Simulation summary

With r2SCAN+rVV10, we obtain for TiGeSe6 (space group C2/m) a bulk modulus of 30 GPa.
With r2SCAN meta-GGA, we obtain for Rb2Cu(SO4)2·6H2O (space group P21/c) a bulk modulus of 27 GPa.
Calculations on TiNbFe4 (space group P-3m1, trigonal) with r2SCAN meta-GGA yield a bulk modulus of 154 GPa.
Calculations on CrRh4CuAl2 (space group P4/mmm, tetragonal) with r2SCAN meta-GGA yield a bulk modulus of 212 GPa.
With r2SCAN meta-GGA, we obtain for Ca2Au3Zn6 (space group P-62m, hexagonal) a bulk modulus of 70 GPa.
Calculations on Cs3InO3 (space group P21/c, monoclinic) with r2SCAN+rVV10 yield a bulk modulus of 36 GPa.
Calculations on Sc2Mn3Fe (space group Cmcm, orthorhombic) with r2SCAN meta-GGA yield a bulk modulus of 76 GPa.
Calculations on Sc2CuAl3 (space group P63/mmc) with r2SCAN meta-GGA yield a bulk modulus of 100 GPa.
With r2SCAN+U, we obtain for SrMnTeO6 (space group P312, trigonal) a bulk modulus of 109 GPa.
Calculations on TaCoRhZn (space group F-43m, cubic) with r2SCAN meta-GGA yield a bulk modulus of 214 GPa.
Calculations on potassium trifluoroargentate(II) (space group Pnma, orthorhombic) with r2SCAN meta-GGA yield a bulk modulus of 50 GPa.
Calculations on ScRuSbO6 (space group P42nm, tetragonal) with r2SCAN meta-GGA yield a bulk modulus of 218 GPa.